Q: What does B3LYP-D4/C-PCM with no outer waters give for [RuF₅(H₂O)]⁻ in aqueous solution (triplet state, octahedral geometry)?
A: The largest harmonic vibrational wave number ν̃ is 3777 1/cm.

Q: What does B3LYP-D4/C-PCM with no outer waters give for the aqueous [Cr(NH₃)₆]³⁺ ion (octahedral structure, 2S + 1 = 4)?
A: The largest harmonic vibrational wave number ν̃ is 3543 1/cm.

Task: estimate the B3LYP-D4/C-PCM with no outer waters result for [Zr(H₃SiO₄)(OH)₄(H₂O)]⁻ in aqueous solution (distorted octahedral, singlet, ligand bound by 1 O, protonated at O ×3; ligand, in any protonation state: silicate).
Answer: largest harmonic vibrational wave number ν̃ 3845 1/cm

Task: estimate the B3LYP-D4/C-PCM with no outer waters result for [SiO(C₂H₃NO₂)(OH)₂]²⁻ in aqueous solution (tetrahedral, singlet, ligand bound by 1 O on N; ligand, in any protonation state: acetohydroxamate).
Answer: largest harmonic vibrational wave number ν̃ 3820 1/cm

Task: estimate the B3LYP-D4/C-PCM with no outer waters result for the aqueous [Bi(NH₃)₄(H₂O)₄]³⁺ ion (distorted dodecahedral, singlet).
Answer: largest harmonic vibrational wave number ν̃ 3848 1/cm

Q: What does B3LYP-D4/C-PCM with no outer waters give for [Ce(C₆H₅O₇)(H₂O)₆] dissolved in water (capped square antiprismatic, doublet, ligand bound by 1 alcohol OH and 2 carboxyl O, protonated at coordinated alcohol O; ligand, in any protonation state: citrate)?
A: The largest harmonic vibrational wave number ν̃ is 3839 1/cm.

Q: What does B3LYP-D4/C-PCM with no outer waters give for [Sb(HO₂)₂(OH)₄]⁻ in aqueous solution (octahedral, singlet, ligand bound by 2 O, protonated at O ×2; ligand, in any protonation state: peroxide)?
A: The largest harmonic vibrational wave number ν̃ is 3780 1/cm.

Q: What does B3LYP-D4/C-PCM with no outer waters give for [Ga(C₆H₅O₂)(H₂O)₄]²⁺(aq) (octahedral, singlet, ligand bound by 1 phenolic O and 1 phenolic OH, protonated at coordinated phenolic O; ligand, in any protonation state: catecholate)?
A: The largest harmonic vibrational wave number ν̃ is 3791 1/cm.

Task: estimate the B3LYP-D4/C-PCM with no outer waters result for aqueous C2H4N4 (singlet, protonated at ring N; ligand, in any protonation state: 3-amino-1,2,4-triazole).
Answer: largest harmonic vibrational wave number ν̃ 3656 1/cm

Q: What does B3LYP-D4/C-PCM with no outer waters give for [Cr(OH)₂(H₂O)₄]⁺ in aqueous solution (octahedral structure, 2S + 1 = 4)?
A: The largest harmonic vibrational wave number ν̃ is 3813 1/cm.

Task: estimate the B3LYP-D4/C-PCM with no outer waters result for aqueous [Fe(H3SiO4)(H2O)5]⁺ (octahedral, quintet, ligand bound by 1 O, protonated at O ×3; ligand, in any protonation state: silicate).
Answer: largest harmonic vibrational wave number ν̃ 3835 1/cm

Task: estimate the B3LYP-D4/C-PCM with no outer waters result for [La(OH)₃(H₂O)₄] dissolved in water (roughly pentagonal bipyramidal, singlet).
Answer: largest harmonic vibrational wave number ν̃ 3825 1/cm